Compound; Theory; Remark; Distance to the nearest Ta atom (at the easiest hop's saddle) [Å]; Height above the clean surface's outermost atom (at the easiest hop's saddle) [Å]; Bader charge (at the easiest hop's saddle) [e]; Magnitude of its Hirshfeld spin moment (at the easiest hop's saddle) [μB]
isolated Mo adatom on Ta(110) whose top layer contains W at a fraction of 1/4; r²SCAN+rVV10; the added element's arrangement is assumed; 2.41; 1.82; -0.33; 0.88